Computed values

Within r²SCAN, a neutral titanium-on-antimony antisite (TiSb) in Ti₁₀NiSnSb₄ (C2) (32-atom supercell, elemental reference states) is found to have a defect formation enthalpy ΔHf of 2.24 eV.
A neutral manganese-on-nickel antisite (MnNi) in Mn₃Fe₃Ni (R3m) (28-atom supercell, elemental reference states) was studied in HSE (remark: doubtful: it includes the strain energy of another functional's geometry), where its defect formation enthalpy ΔHf equals 1.03 eV.
A neutral iron-on-manganese antisite (FeMn) (4-fold site) in FeMn₂S₄ (Cm) (28-atom supercell, elemental reference states) was studied in HSE (remark: doubtful: it includes the strain energy of another functional's geometry), where its defect formation enthalpy ΔHf equals 0.32 eV.
Within HSE, a neutral Ga-on-Al antisite (site 6 of 7) in GaAl7As4Sb4 (R3m) (48-atom cell, from the pure elements) (remark: doubtful: it includes the strain energy of another functional's geometry) is found to have a defect formation enthalpy ΔHf of 0.08 eV.
Within r²SCAN+D3(BJ)-ATM, a neutral rhodium-on-zinc antisite (RhZn) in Rh₄CuZnGa₂ (P4/mmm) (32-atom supercell, elemental reference states) is found to have a defect formation enthalpy ΔHf of 1.89 eV.
Within N12, a neutral sulfur-on-selenium antisite (SSe) in ordered PbS₀.₇₅Se₀.₂₅ (Fmm2) (32-atom supercell, elemental reference states) (remark: doubtful: it includes the strain energy of another functional's geometry) is found to have a defect formation enthalpy ΔHf of -0.04 eV.
A neutral chlorine vacancy (VCl) (next to 2 Li and 1 Tl) in LiTlCl₄ (C2/m) (36-atom supercell, elemental reference states) was studied in SevenNet-0+D3(BJ) (machine-learned potential), where its defect formation enthalpy ΔHf equals 0.79 eV.
A neutral palladium vacancy (Vac_Pd) in VPdS₂ (P6̄m2) (36-atom supercell, elemental reference states) was studied in rev-vdW-DF2 (remark: doubtful: it includes the strain energy of another functional's geometry), where its defect formation enthalpy ΔHf equals 1.00 eV.
Within SOGGA, a neutral aluminum self-interstitial (Alᵢ) in ordered Zr₃In₀.₂₅Al₀.₇₅ (P4/mmm) (32-atom supercell, elemental reference states) (remark: doubtful: it includes the strain energy of another functional's geometry) is found to have a defect formation enthalpy ΔHf of 2.75 eV.
A neutral Ne interstitial in CdIn2GeO6 (R3) (40-atom cell, from the pure elements) was studied in r²SCAN, where its defect formation enthalpy ΔHf equals 2.25 eV.
Within HSE, a neutral oxygen vacancy (VO) (site 1 of 3) in Sr₂MnGe₂O₇ melilite (48-atom supercell, elemental reference states) is found to have a defect formation enthalpy ΔHf of 3.61 eV.
Within r²SCAN, a neutral palladium-on-gold antisite (PdAu) (site 1 of 2) in MnPd₁₂Au₃ (P4/mmm) (32-atom supercell, elemental reference states) is found to have a defect formation enthalpy ΔHf of 0.29 eV.